With GGA-PBEsol, we obtain for Ge substituting for Si (site 2 of 2) in BaSi2 in R-3m (1 in 16) a density of states within about 0.4 eV of the Fermi level of 0.354 states/eV per atom.
With GGA-PBEsol, we obtain for the (100) facet of TaZn8 in I4/mmm (d_slab = 4.1 Å) a work function of 4.33 eV.
Calculations on rubidium oxide (Rb2O) in R-3m with GGA-PBEsol yield a lattice constant a of 4.171 Å, a lattice constant c of 37.74 Å, a density of 3.275 g/cm³, a mean distance to the nearest neighbour of 2.727 Å and a shortest distance between two atoms of 2.723 Å. When Rb2O (cubic, Fm-3m) is measured, the density is 4 g/cm³ (298 K).
With PET-OMat-S (machine-learned potential), we obtain for Ni2Ti in Fmmm a volume of 12.4 Å³ per atom.
With GGA-PBEsol, we obtain for SSb2Y3 in P-3m1 a volume of 25.7 Å³ per atom.
Calculations on the (001) facet of Bi2NiO6 in P42/mnm (d_slab = 4.9 Å) with GGA-PBEsol yield a density of states within about 0.2 eV of the Fermi level of 0.879 states/eV per atom, a spin polarisation near the Fermi level of -90.88 % and a largest spin moment on one atom of 0.385 μB.
Calculations on a neutral N vacancy (6-fold site) in Zr3TiNb3N8 in R-3m (30-atom cell) with r²SCAN+SOC (remark: doubtful: the cells may differ in a second way, such as a distortion that only some of them made, so their differences needn't come from the stated change) yield a density of states within about 0.4 eV of the Fermi level of 0.337 states/eV per atom.
With SevenNet-0 (machine-learned potential), we obtain for NaLiZnSe2 in C2/m a formation energy of -0.99 eV per atom.